ErFe2Si2 in I4/mmm
functional: r²SCAN
wavelength of the reflectance dip: 430 nm
reflectance at the dip: 38 %

KHf₂S₄ in P2/m, monoclinic
functional: r2SCAN+rVV10
shortest Hf–S bond length: 2.54 Å
shortest K–S bond length: 3.12 Å

SrLa₃Se₄ in Cmmm, orthorhombic
functional: r2SCAN+rVV10
average net Bader charge per Sr atom: 1.42 e
average net Bader charge per La atom: 1.57 e
average net Bader charge per Se atom: -1.53 e

SrZnIn in C2/m
functional: r²SCAN
single-crystal elastic constant C46: 9.0 GPa

In₂GeF₆ in P3̄m1, trigonal
functional: HSE06
calculated electronic band gap: 4.5 eV

BaAgO₂ in Cmcm, orthorhombic
functional: r²SCAN
wavelength of the reflectance dip: 440 nm
reflectance at the dip: 15 %

RbUBr₅ in C2/c, monoclinic
functional: HSE06
calculated electronic band gap: 3.2 eV

Mg₈Au₂In₃ in Cmmm, orthorhombic
functional: r²SCAN
rigidity modulus: 21.8 GPa
Young modulus: 56.8 GPa
Poisson's ratio ν: 0.31
ρ: 5.18 g/cm³
bulk modulus: 48.5 GPa
universal anisotropy index A^U: 0.61